Simulation summary

Calculations on an m-Hf0.5Zr0.5O2 (-111) slab in vacuum (P21/c, 6 cation layers) (Hf and Zr in alternate planes, bare, doped with 2 Y for Hf and 1 O vacancy per 44 Å² cell, dopants in the second cation layer) with one-shot HSE06 on r²SCAN+rVV10 orbitals and geometries (remark: not checked against measurements; includes a move of the O vacancy to the surface) yield a dopant solution energy (bixbyite Y2O3 consumed, monoclinic HfO2 formed) of 0.215 eV per Y.

Calculations on an m-HfO2 (001) slab in vacuum (P21/c, 6 cation layers) (2×1 cell, bare, doped with 2 Y for Hf and 1 O vacancy per 53 Å² cell, dopants in the second cation layer) with r²SCAN on r²SCAN+rVV10 geometries (remark: not checked against measurements; includes a move of the O vacancy to the surface) yield a dopant solution energy (bixbyite Y2O3 consumed, monoclinic HfO2 formed) of 0.404 eV per Y and a change in E_vac(dopant side) − E_vac(far side) due to doping of -1.13 eV.